Calculated properties

Formula; Space group; Case; Functional; Remark; Result
gas-phase reaction InEt2(hmds) + NH3 → InEt(NH2)(hmds) + C2H6; -; hmds: bis(trimethylsilyl)amido; transition-state theory on r²SCAN-D4//PBE0-D3(BJ); "not checked against measurements; the barrier from the reactants' complex may be much higher"; "log10 of the rate per molecule in s⁻¹ under 100 Pa of the co-reactant (200 °C) -5.9; log10 of the rate per molecule in s⁻¹ under 100 Pa of the co-reactant (300 °C) -4.5; log10 of the rate per molecule in s⁻¹ under 100 Pa of the co-reactant (400 °C) -3.5"
monoclinic ZrO2; P21/c; point defect Li_{Zr}, total magnetic moment 0 μB for q = -1 and 1 μB for q = -2; hybrid DFT (HSE06); "one charge is never the lowest (negative U); one vibration describes it poorly; from an extrapolated curve; such values missed their lab check"; "Huang Rhys factor (charge -1, from the geometry of charge -2) 30; Huang Rhys factor (charge -2, from the geometry of charge -1) 100"
4H-SiC; P63mc; point defect F_{C}, k-type C site, M = 0 μB (q = +3), M = 1 μB (q = +2), metastable structure at q = +3; HISS; "one charge is never the lowest (negative U); such values missed their lab check"; "relaxation energy (charge +3, from the geometry of charge +2) 0.86 eV; Huang Rhys factor (charge +3, from the geometry of charge +2) 25; effective phonon energy (charge +3, along the +3/+2 configuration coordinate) 32 meV; relaxation energy (charge +2, from the geometry of charge +3) 0.42 eV; Huang Rhys factor (charge +2, from the geometry of charge +3) 11; effective phonon energy (charge +2, along the +3/+2 configuration coordinate) 32 meV"
S at the Σ11 (332)[1-10] symmetric tilt grain boundary in bcc Mo; -; interstitial, 1.07 solute atoms per nm²; PBEsol + Landauer transport; "the same calculation in r2SCAN missed its lab check on pure metals' clean boundaries; may not be converged"; "specific resistance added to the clean boundary's -0.011 fΩ m²; specific resistance 0.874 fΩ m²; mean electron reflection probability 52.2 %; Landauer conductance per area 0.5966 ×10¹⁵ S/m²"
amorphous In2O3 (a-In2O3); -; "In atom (bonded to 6 O; 3.54 Å from the defect) at interstitial H (charge -1; as a hydroxyl; nearest metals In at 2.6 Å, In at 2.7 Å, In at 3.0 Å, In at 3.2 Å and In at 3.2 Å)"; LAK on r²SCAN geometries; "such values missed their lab check, which had only other elements; a learned potential made the glass; it may ionize in a larger cell; metals trap two of the electrons, and in HSE06 such forms are almost never as stable as charge +1; includes a lasting rearrangement of the glass; the sign means little, as η is near 1"; quadrupole coupling C_Q of ¹¹⁵In 185 MHz
an isolated pair of neutral Ru and Te atoms; -; lowest electronic state found, relative to the separate atoms; scalar-relativistic ωB97M-V; not checked against measurements; "interaction energy (1.4 Å apart) 46.23 eV; interaction energy (1.5 Å apart) 28.73 eV; interaction energy (1.6 Å apart) 17.31 eV; interaction energy (1.8 Å apart) 5.120 eV; interaction energy (2 Å apart) -0.202 eV; interaction energy (2.2 Å apart) -2.282 eV"
a parallel bilayer of GaSe sliding from AbbA BccB to AbbA CaaC stacking; -; sites lettered from the bottom, anions in capitals; rev-vdW-DF2; not checked against measurements; "lattice constant (fixed at the lone layer's) 3.783 Å; change in the electrostatic potential step (vacuum above minus below) 49.8 mV; switchable 2D polarization (half the magnitude of the change in the vertical dipole per area) 0.220 pC/m; 2D elastic constant C11 of one layer 72.4 N/m; 2D elastic constant C12 of one layer 16.2 N/m"
reaction IrF2* + H* → IrF* + HF* on the Al/Ir-terminated IrAl(110) surface; -; -; rev-vdW-DF2; this method puts whole depositions too far uphill; reaction energy (each species adsorbed separately) 0.51 eV
the gas-phase dissociation SOCl → SO + Cl; -; -; r²SCAN-D4//ωB97X-D3(BJ); not checked against measurements; bond dissociation energy at 0 K 2.46 eV
bulk LaF3; P-3c1; etch reaction LaF3(s) + 3 HI(g) → LaI3(g) + 3 HF(g); RPBE//r²SCAN+rVV10; only r2SCAN+rVV10 has a lab check's verdict; overall reaction energy per atom removed 2.86 eV
clean Si(001)-(2×1) with a top layer of As; -; reaction P (adatom) + As (top layer) → P (top layer) + As (adatom) (an adatom's exchange into the top layer), 2.36 nm² surface cell; transition-state theory on HSE06-D3(BJ)//r²SCAN+rVV10; not checked against measurements; "log10 of the rate constant of crossing the barrier in s⁻¹ (400 °C) 6.1; log10 of the rate constant of crossing the barrier in s⁻¹ (600 °C) 7.6; log10 of the rate constant of crossing the barrier in s⁻¹ (800 °C) 8.6; log10 of the rate constant of crossing the barrier in s⁻¹ (1000 °C) 9.2"
Cu; Fm-3m; interstitial H paired with F substituting for Cu, separated by 2.76 Å, 3 host atoms adjacent to both, 6 Cu around H, 108-site supercell; DFT (r2SCAN); not checked against measurements; binding energy (positive if they attract) 0.069 eV
reaction SiCl(OSiH3)(g) + e⁻ → SiCl⁺(g) + SiH3O(g) + 2e⁻; -; -; ωB97M-V//ωB97X-D3(BJ); not checked against measurements; thermochemical threshold energy at 0 K 12.64 eV
amorphous Si3N4 film surface with NH2 and NH site densities of 4.3 and 4.3 nm⁻², respectively; -; "reaction [C4H7O2]* + Ru(EtCp)2 → EtCp* + [C4H7O2]Ru(EtCp) (Ru(EtCp)2 = bis(ethylcyclopentadienyl)ruthenium) at a full inhibitor layer of butanoic acid (bound by nPrCOOH + NH2* → C4H7O2* + NH3; 4.3 per nm²), less one molecule per cell,, 1.16 nm² supercell"; r²SCAN+rVV10; "not checked against measurements; from a constrained structure, not a true saddle; its edge-sharing tetrahedra may be unusually reactive; one patch of a glass that a learned potential made; the slab has a lower form"; "transition-state energy (relative to the separated reactants) 4.58 eV; activation barrier (from the adsorbed state) 5.37 eV"
wurtzite AlN; P63mc; interstitial Ni, charge +2, 2 unpaired electrons, no free-carrier scattering, 1e20 defects/cm³, averaged over directions; PBEsol (partly with r²SCAN force constants) + T-matrix and Boltzmann transport; "the same calculation in r2SCAN missed its lab check on dopants that give free carriers; the defect's scattering is probably a little low; leaves out scattering by the defect's spin or reorientation"; "reduction of the lattice thermal conductivity at 300 K 56 %; added thermal resistivity at 300 K 4.1 m K/kW"
Si–O bond scission in Si(CH3)3–OSiH3 (low-k SiCOH cluster model) by HF together with H3O⁺ in water; -; 1 M pre-complexed etchant, +3 explicit H2O, direct reaction, no adduct formed; DLPNO-CCSD(T)/CBS//B3LYP-D4 plus ωB97M-V/SMD solvation; this method missed its lab check; "Gibbs energy barrier at 25 °C (largest rise from the reactants or any minimum reached first) 87.6 kJ/mol; log10 of the Eyring rate per bond in s⁻¹ (25 °C, 1 mol/L of preassociated etchant) -2.6"
Pt3Bi2Se2; I213; r2SCAN structure; DFT (PBEsol); -; mean Fermi velocity 6.30 ×10⁵ m/s
reaction 1/2 [RuCl2(CO)3]2(g) + H2(g) → Ru(s) + 3 CO(g) + 2 HCl(g); -; -; rev-vdW-DF2; this method missed its lab check, putting depositions too far uphill; "electronic reaction energy 3.17 eV; reaction free energy with each gas at 1 bar (200 °C) 0.48 eV; reaction free energy with each gas at 1 bar (300 °C) -0.04 eV; reaction free energy with each gas at 1 bar (400 °C) -0.54 eV"
the gas-phase dissociation CrF → Cr + F; -; -; ωB97M-V//ωB97X-D3(BJ); not checked against measurements; bond dissociation energy at 0 K 4.97 eV
CaAg intermetallic; Cmcm; crystal structure from r2SCAN, cell edges a, c, b in order of increasing length; HSE06 + Boltzmann transport with a constant mean free path; the same calculation in r2SCAN missed its lab check; "apparent carrier density from the size of the mean Hall coefficient at 295 K 7.95 ×10²² cm⁻³; Hall mobility at 295 K per nm of mean free path 0.575 cm²/(V s)"
isolated Be⁰–Kr⁰ atom pair; -; energies in the center-of-mass system, classical scattering by the repulsive branch of the lowest state identified; scalar-relativistic LDA; not checked against measurements; "momentum-transfer cross section (at 100 eV) 2.33 Å²; momentum-transfer cross section (at 300 eV) 1.16 Å²; momentum-transfer cross section (at 1000 eV) 0.492 Å²; momentum-transfer cross section (at 3000 eV) 0.187 Å²"
gaseous ethoxytrimethylsilane (SiMe3(OEt)); -; Si atom (bonded to O and 3 C), isolated-molecule calculation; RPBE ΔSCF on r²SCAN+rVV10 geometries; -; "core-level Si 2p3/2 binding energy (from the vacuum level, calibrated to one measured line) 106.15 eV; core-level Si 2p3/2 binding-energy shift (relative to Si bonded to 4 H in gaseous SiH4) -0.95 eV"
one Xe atom on free-standing monolayer h-BN with a four-atom hole (one N and its three neighbours) whose 6 rim atoms are replaced by O; -; -; RPBE-D3(0) on r²SCAN+rVV10 geometries; r2SCAN+rVV10 missed its lab check on the few such cases measured; adsorption energy (in its physisorption well, negative if bound) -0.147 eV
clean RuAl(110) slab; -; "F atom (in CF; bonded to C) of reacted CF2 (split into CF (on Ru) and F (on Al)), adsorbed at a surface density of 1.00 × 10¹⁴ per cm²"; RPBE ΔSCF on r²SCAN+rVV10 geometries; "its lab check passed, but had no case like this; other products may be lower"; core-level F 1s binding energy (from the Fermi level, calibrated to one measured line) 685.90 eV